DFT results

crystal & symmetry & functional & result \\
\hline
LuNiSn₄ & Cmmm & r²SCAN & ε2^inter(0.5 eV) 86; ε2^inter(0.75 eV) 54; ε2^inter(1 eV) 48; ε2^inter(1.25 eV) 39; ε2^inter(1.5 eV) 34; ε2^inter(2 eV) 24 \\
Ba₄Mg₃In & P4/mmm & r²SCAN & ε2^inter(0.5 eV) 57; ε2^inter(0.75 eV) 42; ε2^inter(1 eV) 18; ε2^inter(1.25 eV) 14; ε2^inter(1.5 eV) 12; ε2^inter(2 eV) 14 \\
LiPd & P-6m2 & r²SCAN & ε2^inter(3 eV) 9.4; ε2^inter(5 eV) 4.6 \\
RhSe & R3m & r²SCAN & ε2^inter(3 eV) 12; ε2^inter(5 eV) 6.8 \\